- Hf₂CoSi₂ (#12), (010) surface, film 5.8 angstroms in thickness: HSE06 hybrid DFT density of states within about 0.2 eV of the Fermi level 0.549 states/eV per atom
- Ba4Mg2RhCu (P-6m2), neutral Mg vacancy (next to 3 Rh), 32-atom cell: WC density of states within about 0.4 eV of the Fermi level 0.650 states/eV per atom